dielectric-dependent range-separated hybrid r2SCAN predicts that Mo/2H-MoS2 (adatom on a free-standing monolayer, εxx = εyy = +2%) has a most stable charge state for EF at midgap of 1 e, a highest stable charge state of 1 e and a lowest stable charge state of -1 e.